compound & case & theory & remark & reaction energy to the adsorbed products relative to the separated reactants (annealed surface) [eV] \\
\hline
(0001) face of ruthenium with atomic oxygen adsorbed in one of every four hcp hollows (2×2 periodicity) & reaction Hf(NMe2)4 → Hf(NMe2)3* + NMe2* (Hf(NMe2)4 = tetrakis(dimethylamido)hafnium), 1.01 nm² of surface per supercell & optB88-vdW//r2SCAN+rVV10 & not checked against measurements & -2.65 \\
Mo(110) with a (2×1) overlayer of 0.5 ML O in threefold hollow sites & reaction aniline → NHPh* + H* (by N-H scission, with the H going to the surface's O), 1.12 nm² of surface per supercell & RPBE//r2SCAN+rVV10 & not checked against measurements & 0.65 \\